{"compound": "Cs2PtKr", "space_group": "Fm-3m", "method": "r²SCAN+rVV10", "volume [Å^3/atom]": 36.5}
{"compound": "LaMn2GeN", "space_group": "Cmcm", "method": "r2SCAN", "volume [Å^3/atom]": 16.7}